Calculated properties

homogeneous gas reaction in which Pt(CH3)2(CO)2 oxidatively adds HCl to afford PtH(CH3)2Cl(CO)2 by transition-state theory with Eckart tunneling on ωB97M-V//ωB97X-D3(BJ) (remark: this method missed its lab check on rates; may be far slower at low pressure) => log10 k at 100 °C (high-pressure limit, k in cm³ molecule⁻¹ s⁻¹) -37.3, log10 k at 200 °C (high-pressure limit, k in cm³ molecule⁻¹ s⁻¹) -32.3, log10 k at 300 °C (high-pressure limit, k in cm³ molecule⁻¹ s⁻¹) -28.9, log10 k at 400 °C (high-pressure limit, k in cm³ molecule⁻¹ s⁻¹) -26.5
amorphous Al2O3 with 7.2 OH per nm², reaction O-H* + WF6 → O-WF5* + HF at a full inhibitor layer of acetic acid (bound by AcOH + OH* → C2H3O2* + H2O; 5.4 per nm²), 1.11 nm² cell by HSE06-D3(BJ)//r2SCAN+rVV10 (remark: not checked against measurements; an unconfirmed saddle; one patch of a glass that a learned potential made; the reference layer relaxed to a lower form; the slab has a lower form) => saddle-point energy relative to the isolated reactants 2.30 eV, reaction barrier from the adsorbed state 2.76 eV, transition-state energy difference between the inhibited and uninhibited surfaces (inhibited − uninhibited, each at its best site) 3.00 eV
dissociative electron attachment to gas-phase TeOF yielding F⁻ and TeO by r2SCAN-D4//ωB97X-D3(BJ) (remark: not checked against measurements) => Eth (thermochemical, 0 K) 0.42 eV
a shorted capacitor of tetragonal (P4mm) PbTiO3 (001) between SrO-ended SrRuO3(001) electrodes, 17 cation planes thick, ending in TiO2, at -3% biaxial strain, cubic perovskite SrRuO3 strained to fit the film, abrupt single-domain model by TASK on r2SCAN+rVV10 geometries (remark: the same calculation in r2SCAN+rVV10 missed its lab check; sensitive to spin; carriers spilled into the film in r2SCAN+rVV10, so barriers and fields reflect a pinned band edge, not the interface; includes any change in the interface's bonding) => switching-induced shift of the electron injection barrier (P away from minus toward the electrode) 3.19 eV
pair of neutral Rh atoms in vacuum, lowest state found, impact parameter b = 0, vs. Ecm by scalar-relativistic PBE0 (remark: not checked against measurements) => r_min at 1 eV 1.790 angstrom, r_min at 3 eV 1.705 angstrom, r_min at 10 eV 1.558 angstrom, r_min at 30 eV 1.371 angstrom, r_min at 100 eV 1.130 angstrom, r_min at 300 eV 0.913 angstrom
cubic magnesium oxide in #225, vacancy on the oxygen sublattice (VO), charge +1, spin 1/2, about Oh symmetry, nucleus: O with 6 Mg at 2.09 to 2.11 Å, 4.65 Å from the atom with the most spin, mean of 12 alike by r2SCAN on HSE06 geometries => ¹⁷O quadrupole coupling constant -0.07 MHz, N↑ − N↓ in the atom's Voronoi cell 0.001 electrons
a-C:H with a hydrogen content of 36 at.% (simulation cell C96H54), reaction C=C + HF → C(F)-CH of one molecule with one C=C bond, at one 1.35 Å bond picked as typical, with the attacked C bonded to 3 C, and the double bond's other C to 1 H and 2 C at angles of 120° and 124° to the bond by transition-state theory on r2SCAN+rVV10 (remark: not checked against measurements; the glass is a bond-switching model; no tunnelling or back reaction) => log10(A/s⁻¹) at 900 °C (ZPE term included in A) 12.0
Ar–Hg pair (neutral atoms, isolated), lowest unrestricted SCF solution located by scalar-relativistic r2SCAN => ⟨S²⟩ value at R = 1.3 Å 0.00, ⟨S²⟩ value at R = 1.4 Å 0.00, ⟨S²⟩ value at R = 1.5 Å 0.00, ⟨S²⟩ value at R = 1.6 Å 0.00, ⟨S²⟩ value at R = 1.8 Å 0.00, ⟨S²⟩ value at R = 2 Å 0.00
lone platinum atom on a free-standing one-layer 1T-SnS2 membrane with one missing S atom in the top face by r2SCAN+rVV10 (remark: not checked against measurements; from below, a trap on the path costs more to leave) => energy barrier for penetration through the sheet from above, measured from the landing site 1.80 eV, bottom-to-top penetration barrier (Eb) from the as-landed adsorbed state 1.36 eV
the gas-phase protolysis Co(CH2CHCH2)(CO)3 + HCl → CoCl(CO)3 + CH3CHCH2 by PW6B95-D3(BJ)//ωB97X-D3(BJ) (remark: the same calculation in ωB97M-V missed its lab check on activation energies; part of the path wasn't followed, so the barrier may be higher) => enthalpy of activation at 298 K (singlet pathway, from separated reactants) 64.6 kJ/mol
wurtzite AlN with 16.7% Ca and 16.7% Si on the cation sublattice, (0001) film, -1% epitaxial strain, one Al32Ca8Si8N48 SQS supercell by r2SCAN+rVV10 => average Born effective charge of N perpendicular to the c axis -2.61 e, average Born effective charge of N, ∥ c -2.70 e
polar orthorhombic (Pca21) Hf0.5Zr0.5O2 with Gd on 6.25% of the cation sites and compensating vacancies on 1.56% of the O sites, clamped to the polar phase's (111) plane at -2% biaxial strain, in its own lowest orientation, one quasi-random Hf15Zr15Gd2O63 cell by r2SCAN+rVV10 => volume/cation 33.24 Å³, average in-plane stress (positive = tensile, negative = compressive) -7.7 GPa
ZB GaN containing 12.5% strontium and 12.5% titanium (cation basis), fully relaxed, single Ga36Sr6Ti6N48 SQS by HSE06 on r2SCAN+rVV10 geometries (remark: not checked against measurements) => E_VBM − E_VBM(wurtzite), aligned at the anions -0.12 eV, CBM relative to wurtzite CBM (aligned at the anions) -0.07 eV
Ni(CH2CHCH2)Cp adsorbed on Al/Ni-terminated NiAl(110) precovered with 0.6 Ni(Cp) per nm², slab cell with a surface area of 1.64 nm² by optB88-vdW//rev-vdW-DF2 (remark: the same calculation in rev-vdW-DF2 missed its lab check on clean surfaces; the clean surface's cell may differ in width) => change in adsorption energy relative to the clean surface (positive = weaker binding) -0.18 eV
intermediate 2 of the aqueous InCl2(H2O)-AsH2 + HBr reaction (In-As bond breaking, cluster model of InAs), 3 further explicit waters, etchant at 1 mol/L, its parts already together, a path on which the metal first binds the new group; at this point: with the bond whole and a new group other than water on the metal by B3LYP-D4/C-PCM => distance between the central In and the leaving As 2.777 angstrom, interatomic distance between In and Br in the new bond 2.653 angstrom, bond angle between the newly attached and departing groups 91 °
α-quartz silica in #154, gold atom occupying a silicon lattice site (AuSi), charge -2, spin 1/2, about C1 symmetry, nucleus: O with 2 Si at 1.61 to 1.62 Å, 3.49 Å from the atom with the most spin by HSE => smallest-magnitude principal value of the ¹⁷O hyperfine tensor -2.79 MHz, ¹⁷O HFC principal value Aii (second largest in magnitude) -2.83 MHz, ¹⁷O principal hyperfine coupling constant (largest in magnitude) -5.46 MHz, core-polarization contribution to the ¹⁷O isotropic hyperfine coupling constant 0.50 MHz
uncovered (0001) face of cobalt, Br atom (bonded to 3 Co of the surface) of reacted HBr (split into Br (on Co) and H (on Co)), surface coverage 1.19 nm⁻² by PBEsol ΔSCF on r2SCAN+rVV10 geometries (remark: not checked against measurements; other products may be lower) => Br 3d5/2 binding energy shift relative to Br bonded to H in gas-phase HBr (work function of the adsorbate-free surface added) -3.17 eV
the gas-phase ion-pair formation e⁻ + SnH3(SiH3) → SnH3⁻ + SiH3⁺ + e⁻ by r2SCAN-D4//ωB97X-D3(BJ) (remark: not checked against measurements) => Eth (thermochemical, 0 K) 9.14 eV
CH3-passivated Si(111) with one CH3 per outermost Si atom, etch step (*Si)3Si(CH3) + HF(g) + H2O(g) → (*Si)2SiF(CH3) + *SiH + H2O(g) (HF breaking the Si-Si back bond, with H2O as the proton's relay), A_cell = 1.15 nm² by r2SCAN+rVV10 => d(Si–F) of the new bond in the product 1.65 angstrom, d(Si–H) of the new bond in the product 1.50 angstrom
atomic H adsorbed on bare WC(0001), ending in W, coverage of 1.14 nm⁻² by rev-vdW-DF2 => min. d(H–W), adsorbate H to surface W 1.98 angstrom
Al(NMe2)3 adsorbed on bare Ru(0001), non-dissociative adsorption, θ = 0.99 nm⁻² by r2SCAN+rVV10 => slab deformation energy 0.41 eV, adsorbate deformation energy 1.52 eV, adsorbate-surface interaction energy relative to the deformed fragments -5.70 eV, nonlocal dispersion contribution to the adsorption energy -1.24 eV
amorphous In-Zn oxide (In:Zn = 1:1), Zn atom (with a share of the trapped electrons; neighbours O at 1.93, 1.95 and 2.02 Å; nearest metal In at 2.64 Å; 2.88 Å from the defect) at interstitial H (charge -1; as a hydroxyl; nearest metals Zn at 2.4 Å, Zn at 2.6 Å, Zn at 2.7 Å, Zn at 2.7 Å and Zn at 2.9 Å) by HSE06 ΔSCF on r2SCAN geometries (remark: not checked against measurements; a learned potential made the glass; it may ionize in a larger cell; metals trap two of the electrons, and in HSE06 such forms are almost never as stable as charge +1; includes a lasting rearrangement of the glass; without the cell's charged background, about 0.2 eV higher per unit of positive charge) => Zn 2p core-level binding energy shift relative to the Zn average in the defect-free film -0.42 eV
SiO2 on polar-face GaN, Ga atom (bonded to 4 N at 1.94 to 1.97 Å; 3.0 Å from the defect's centre; 5.9 Å into the GaN from the interface at the Ga face (0001) of GaN) at interstitial H (charge +1; 4.7 Å into the GaN from the interface at the Ga face (0001) of GaN) in a stack by r2SCAN ΔSCF on HSE06 geometries (remark: atoms' shifts narrowly missed their lab check; one small model of the interface) => Ga 2p core-level shift relative to the mean binding energy inside defect-free GaN 0.38 eV
pseudomorphic rhodium on palladium (110) by RPBE (remark: the same calculation in r2SCAN+rVV10 missed its lab check on wetting; the program warned about an electronic state; the slab's magnetism may be an artefact) => ΔEf (ML 1) per atom vs. unstrained bulk metal, negative for wetting 0.61 eV, layer-resolved formation energy per atom, ML 3, relative to unstrained bulk metal 0.06 eV, change in surface free energy from the first ML at 0 K, with the metal chemical potential set to the bulk metal 0.87 J/m², average energy per atom to desorb the whole first monolayer as free atoms 4.38 eV